Simulation summary

Task: estimate the PBEsol result for C diffusion along the Σ11 (332)[1-10] symmetric tilt grain boundary in fcc Cu (remark: the same calculation in r2SCAN missed its lab check).
Answer: migration barrier of the interstitial C (along [1-10]) 0.78 eV and migration barrier of the interstitial C (along [11-3]) 1.80 eV